Simulation summary

| Formula | Case | Functional | Remark | Thermodynamically stable charge state with the Fermi level at the Si valence band maximum [e] | Thermodynamically stable charge state for E<sub>F</sub> at the Si CBM [e] |
|---|---|---|---|---|---|
| interstitial H near the SiO<sub>2</sub>/Si(111) interface | site in a-SiO<sub>2</sub> at 2.0 Å from interface no. 2, bound to 1 O in the +1 state and to 1 H in the -1 state | HISS | one site in one model; shallow levels aren't counted; the defect moves or rebonds away from this site | 1 | -1 |
| V_N near the Si<sub>3</sub>N<sub>4</sub>/Si(001) interface | layer: amorphous Si<sub>3</sub>N<sub>4</sub>, distance from interface 1: 3.7 Å, bonded atoms: 3 Si | HSE06 | one site in one model; shallow levels aren't counted | 1 | -1 |
| Si<sub>4</sub>O<sub>5</sub>N<sub>2</sub> on (001) silicon | Si dangling bond (backed by three Si, a model of the Pb1 centre) with B in place of the Si near the interface, Si side of interface 2, d = 1.1 Å | TASK | one site in one model; shallow levels aren't counted | 0.00 | -1 |
| O vacancy near the interface of HfO<sub>2</sub> on SiO<sub>2</sub> on Si(110) | in a-HfO<sub>2</sub>, 1.5 Å from interface 2, the first SiO<sub>2</sub>–HfO<sub>2</sub> interface, 3-fold Hf-coordinated site | TASK | one site in one model; shallow levels aren't counted; a lower structure may be missing | 2 | 0.00 |
| unsaturated bond on a Si atom bonded to three other Si atoms, close to the interface of Al<sub>2</sub>O<sub>3</sub> on Si(001) | at a depth of 0.6 Å in Si, measured from interface 2 between its lower (001) face and Al<sub>2</sub>O<sub>3</sub> | HISS | one site in one model; shallow levels aren't counted | 1 | -1 |
| an O vacancy near the interface of HfO2 on Si(001) | 3.2 Å into the amorphous HfO2 from interface 2, the lower (001) face of Si against HfO2, at a site bonded to 3 Hf | HISS | one site in one model; shallow levels aren't counted; a lower structure may be missing | 2 | 0.00 |